[BLYP] BaCaAu2Sb2 (P-3m1, No. 164) (remark: doubtful: it includes the strain energy of another functional's geometry): formation energy from the elements = -0.9 eV/atom
[PET-OMat-S (machine-learned potential)] KIrSe2 (R3m, No. 160): formation energy from the elements = -0.6 eV/atom
[LAK] CsLiTeCl6 (P312, No. 149) (remark: doubtful: it includes the strain energy of another functional's geometry): formation energy from the elements = -1.4 eV/atom
[PET-OMAD-S (machine-learned potential)] NbVMo2 (F-43m, No. 216): formation energy from the elements = -0.1 eV/atom